Computed values

HfTiN (No. 12) by r2SCAN => states at Fermi level with spin-orbit coupling 0.78 per eV per atom, cohesive energy with spin-orbit coupling 6.53 eV/atom